First-principles data

| Formula | System | Functional | Height of In above the clean surface's top atoms [Å] | Displacement of In from the lattice site [Å] | Distance from In to the nearest Si [Å] | Distance from In to the nearest Ti [Å] | Bader charge of In [e] | Largest displacement of a host atom [Å] |
|---|---|---|---|---|---|---|---|---|
| In substituting for one Ti atom 2.8 Å beneath the Si/Ti-terminated (131) surface of C54 TiSi₂ | indexed with a < b < c | rev-vdW-DF2 | -2.76 | 0.08 | 2.72 | 3.09 | 0.25 | 0.70 |